Calculated properties

Crystal	System	Theory	Remark	Result
amorphous SiO2 with 4.1 OH per nm²	band of the Si-O stretch of OH bonded to Si (mixed with the antisymmetric Si-O stretch of OH bonded to Si; bend of OH bonded to Si; the higher in wavenumber of 2 such; one mode per cell), 1.5 nm² cell	DFT (PBEsol)	not checked against measurements; one small patch, and a learned potential made the glass; rough, from few k-points	sum of the two in-plane components of the infrared intensity per cell 11 km/mol
amorphous InGaZnO4 with 6.9 OH per nm²	band of the bend of OH bonded to Ga and Mo (mixed with the Mo-Cl stretch of Cl bonded to Mo; the lower in wavenumber of 2 such; one mode per cell) at the reacting site after the step O-H* + MoO2Cl2 → O-MoO2Cl* + HCl, 1.2 nm² cell	r²SCAN+rVV10	not checked against measurements; one small patch, and a learned potential made the glass; the product may have lower forms; less sure, as it couples to atoms that were held	infrared intensity per cell for polarization perpendicular to the surface 0.7 km/mol
H-saturated Si(100)-2×1 (two H per dimer, one on each Si)	band of the skeletal bend at C bonded to three C and Hf (mixed with the skeletal bend at CH bonded to two C and Hf; the higher in wavenumber of 2 such; 2 modes per cell) at the reacting site after the step Si-H* + Hf(MeCp)2Me(OMe) → Si-Hf(MeCp)2(OMe)* + CH4, 1.2 nm² cell	DFT (PBEsol)	not checked against measurements; the product may have lower forms; rough, from few k-points	sum of the two in-plane components of the infrared intensity per cell 4.7 km/mol